Simulation summary

transition-state theory on r2SCAN+rVV10 gives the reaction O-Sn(NMe2)3* → O-Sn(NMe2)(NMeCH2)* + HNMe2 (hydrogen transfer between ligands; following O-H* + Sn(NMe2)4 → O-Sn(NMe2)3* + HNMe2; the grafted Sn is bonded to one O of the surface) on OH-terminated α-cristobalite SiO$_{2}$(101), 4.9 single SiOH/nm² (periodic surface cell, 1.63 nm²) (remark: not checked against measurements; a lower path may exist) a log10 k (k in s⁻¹) at 100 °C of -12.7, a log10 k (k in s⁻¹) at 200 °C of -7.4, a log10 k (k in s⁻¹) at 300 °C of -4.0 and a log10 k (k in s⁻¹) at 400 °C of -1.5.

transition-state theory on RPBE//r2SCAN+rVV10 gives the reaction AsH2* + H* → AsH* + H2(g) (elimination from an adsorbed fragment; the group's H leaves with the other site's H, and its As atom bonds to that site) at two neighbouring atoms of a step's edge (Si-AsH2 and Si-H) on stepped Si(001)-(2×1) with nonrebonded SB steps, H-terminated except at the reaction site (periodic surface cell, 4.73 nm²) (remark: not checked against measurements) a log k (base 10, s⁻¹) relative to the beginning of the reaction pathway, T = 400 °C of -0.1, a log k (base 10, s⁻¹) relative to the beginning of the reaction pathway, T = 600 °C of 3.2, a log k (base 10, s⁻¹) relative to the beginning of the reaction pathway, T = 800 °C of 5.2 and a log k (base 10, s⁻¹) relative to the beginning of the reaction pathway, T = 1000 °C of 6.6.